Calculations on CaLa2Pd3 in P4/mmm with MVS yield a density of states within about 0.4 eV of the Fermi level of 0.647 states/eV per atom.
Calculations on the (010) surface of Cs2AuCuSe2 in C2/m (10.8 Å film) with DFT-HSE06 yield an electron affinity of 0.92 eV.
With r²SCAN-L, we obtain for a Zr_{Hf} center in SnHfMg2O6 in R3, No. 146 (1 of 4 replaced) (remark: doubtful: it includes the strain energy of another functional's geometry) a substitution energy of 0.49 eV.
With DFT-PBEsol, we obtain for ordered In0.4Ga0.2Al0.4As (100) in C2, No. 5 (thickness t = 9.2 Å) a computed smallest direct gap of 0.777 eV.
Calculations on a Sn_{Ge} center in InCuGeO4 in Cc, No. 9 (1 of 4 replaced) with DFT-PBEsol yield a substitution energy of 0.93 eV.
Calculations on ordered Hf0.5Ti0.5Si0.5Ge0.5 (010) in P21/m, No. 11 (thickness t = 5.5 Å) with DFT-PBEsol yield a work function of 3.98 eV.
Calculations on Li2AgAsS4 in I-42m with MVS yield a hole mass (harmonic mean over directions) of 1.427 m_e.
With HSE03, we obtain for the (10-10) surface of ZrRh3Zn2 in P-3m1 (7.5 Å film) a density of states within about 0.2 eV of the Fermi level of 0.339 states/eV per atom.